Computed values

Formula, Symmetry, System, experimental value, Theory, Remark, Result
tetragonal Sb1 Sc4 Te3, I4/mmm, -, -, r2SCAN+rVV10, -, cell volume per atom 25.2 Å³/atom
MgIn2S4, P4122, (100) surface, -, r²SCAN, may be polar, γ_surf 0.65 J/m^2
scheelite-type NaNdMo2O8, -, -, -, HSE, -, "lattice thermal conductivity (LTC) along the highest-LTC direction, HSE06-BTE, 300 K 2.39 W/m-K"
orthorhombic Ni1 Se3 U1, Pnma, -, -, r²SCAN, -, formation energy from the elements -1.04 eV per atom
rhombohedral Pb2 Sn1 Sr1 Te4, R-3m, temperature: 300, -, r2SCAN+rVV10, -, "lattice contribution to the thermal conductivity at 300 K, maximized over direction (Boltzmann equation, r2SCAN functional) 0.91 W/m-K; average LTC at 300 K excluding isotope scattering, from r2SCAN Boltzmann transport calculations 0.88 W/m-K; Γ_4ph/Γ_total of heat-carrying phonons at 300 K (r2SCAN, BTE) 16.0 %; Λ_50 at 300 K (phonon BTE, r2SCAN) 8.1 nm; κ_ph,a (300 K, r2SCAN BTE) 0.91 W/m-K; b-axis κ_l at T = 300 K obtained by solving the BTE with the r²SCAN functional 0.91 W/m-K"
orthorhombic C2 Mo1 W1(011), Pmm2, -, -, r²SCAN, -, γ_surf 3.72 J/m^2
fergusonite LuNbO4, C2/c, -, -, r²SCAN, -, D_calc 7.75 g cm⁻³; E_hull (compound itself excluded from the hull) -105 meV/atom; cohesive energy 7.11 eV per atom
hexagonal Rb3 Se2 Te1, P-62m, -, -, r2SCAN+rVV10, -, cell volume per atom 41.1 Å³/atom
Mn2Co4GaGe, R-3m, -, -, r²SCAN, -, net magnetization 1.16 μB per atom
wurtzstannite copper cadmium germanium sulfide, -, -, -, HSE, -, "BTE-calculated a-axis lattice thermal conductivity κ_L at T = 300 K at the HSE06 level 5.07 W/m-K; BTE-calculated LTC along the b axis at 300 K using HSE06 3.70 W/m-K; BTE-predicted c-direction phonon thermal conductivity κ_ph at 300 K in HSE06 4.82 W/m-K; phonon mean free path at 50% cumulative lattice thermal conductivity at 300 K (BTE, HSE06) 139.3 nm; mean phonon thermal conductivity κ_ph at 300 K for isotopically pure material (Boltzmann transport, HSE06) 4.58 W/m-K; four-phonon scattering fraction for heat-carrying phonons at 300 K (BTE, HSE06) 15.6 %"
triclinic O12 Y4 Zr3, P1, temperature: 300, -, Boltzmann equation in r2SCAN, -, "κ_l,avg (300 K, phonon BTE, r2SCAN) 3.57 W/m-K; smallest principal value of the lattice thermal conductivity tensor at 300 K from the Boltzmann transport equation with r²SCAN 2.94 W/m-K; κ_L,max/κ_L,min at 300 K (r2SCAN, BTE) 1.48; mean fractional phonon linewidth ⟨Γ/ω⟩ at T = 300 K from r²SCAN 3.0 %; wave-like tunneling fraction of the lattice thermal conductivity at 300 K calculated with r2SCAN 17.7 %"
B-type lutetium(III) oxide, -, -, "Lu2O3 (bixbyite, Ia-3): thermal conductivity = 12.2 W/(m K) (298 K, undoped), thermal conductivity = 12.5 W/(m K) (298 K)", r²SCAN, -, "κ_ph,a (300 K, r2SCAN BTE) 4.39 W/m-K; b-axis κ_l at T = 300 K obtained by solving the BTE with the r²SCAN functional 6.14 W/m-K; lattice thermal conductivity κ_L in the c direction at 300 K from the phonon BTE with the r2SCAN functional 4.41 W/m-K; Λ_50 at 300 K (phonon BTE, r2SCAN) 33.2 nm; average LTC at 300 K excluding isotope scattering, from r2SCAN Boltzmann transport calculations 4.99 W/m-K; Γ_4ph/Γ_total of heat-carrying phonons at 300 K (r2SCAN, BTE) 10.5 %"
orthorhombic C2 Si1 Zr4(131), Cmcm, -, -, r²SCAN, -, γ_surf 2.00 J/m^2
orthorhombic N3 Ti1 Y2, Immm, -, -, r²SCAN, -, cell volume per atom 12.8 Å³/atom
Cu2NiO3, I4/mmm, -, -, r²SCAN, -, max. atomic moment 1.57 Bohr magnetons; volume magnetization μ_0M 0.00 T; absolute spin polarisation at the Fermi level 0.00 %; min(E_non-FM) − E_FM -52 meV per magnetic atom
rhombohedral Li7 Nb1 O6, R3, -, -, r2SCANh, -, computed band gap 5.19 eV
LaYO2(O2), Cm, -, -, "strained cells' levels (r2SCAN, without spin-orbit coupling)", -, electron DP constant 1.2 eV
cubic magnesium telluride, F-43m, "temperature: 600, carriers: electrons, doping: 19", -, r²SCAN, -, "μ_e (AMSET, 600 K, second-best axis) 55 cm²/Vs; relative contribution of polar optical phonons to electron scattering in the pure crystal at 600 K 95 %; Fröhlich scattering rate for electrons in the pristine material at 600 K 115.1 per ps; electron mobility at n = 10¹⁹ cm⁻³ and 600 K (AMSET) 41 cm²/Vs; electrical conductivity at an electron concentration of 10¹⁹ cm⁻³ and 600 K (AMSET) 65 S/cm; AMSET power factor at 600 K and optimal electron doping along the most favourable axis 11.2 μW/(cm K²)"
Bi2MgTe4, R-3m, -, -, rev-vdW-DF2, -, net magnetization 0.00 μB per atom
orthorhombic Al2 In1 P3, Imm2, -, -, r²SCAN, -, electronic contribution to the dielectric constant from r2SCAN 7.97
rhombohedral Sb8 Se3, R-3m, -, -, "Meep, on r2SCAN+D4", -, 193 nm extinction ratio as a wire-grid polarizer 6.7 dB; optical transmission through the wire-grid polarizer (WGP) at 193 nm 22 %
tetragonal As4 Be1 Cd1 Sn2, I-42m, -, -, r2SCAN+rVV10, -, formation energy from the elements -0.21 eV per atom
SrIn2N2, R-3m, -, -, r²SCAN, -, "κ_ph,a (300 K, r2SCAN BTE) 16.74 W/m-K; b-axis κ_l at T = 300 K obtained by solving the BTE with the r²SCAN functional 16.74 W/m-K; lattice thermal conductivity κ_L in the c direction at 300 K from the phonon BTE with the r2SCAN functional 12.77 W/m-K; Λ_50 at 300 K (phonon BTE, r2SCAN) 40.5 nm; average LTC at 300 K excluding isotope scattering, from r2SCAN Boltzmann transport calculations 15.51 W/m-K; Γ_4ph/Γ_total of heat-carrying phonons at 300 K (r2SCAN, BTE) 5.6 %"
orthorhombic Ge4 Te1 Th5, Immm, -, -, r2SCAN+rVV10, -, cell volume per atom 28.8 Å³/atom